{"formula": "otherwise H-covered Si(111)", "case": "band of the bend of SiH bonded to three Si (2 modes per cell) at the reacting site after the step PH3(g) → PH2* + H* (at two neighbouring top atoms (bare Si and bare Si)), 1.2 nm² cell", "xc": "DFT (PBEsol)", "remark": "the product may have lower forms", "harmonic freq. (intensity-weighted avg.) [1/cm]": 590}